DFT results

At the r²SCAN on r²SCAN+rVV10 geometries level, a surface Ti atom (bonded to 4 O, and to 2 F of the adsorbate; 1.6 Å below the adsorbate-free surface's top heavy atom) beside reacted NF3 (split into NO (with O from the slab, with no bond to the surface) and 3 × F (on Ti)) on anatase TiO₂(001) hydroxylated to 4.7 terminal OH groups/nm² (θ = 0.78 nm⁻²) (remark: the real surface's full reconstruction is left out; other products may be lower) shows a Bader charge of Ti (ground state) of 2.37 e and a Bader charge of Ti (with the core hole, counting its charge) of 2.18 e.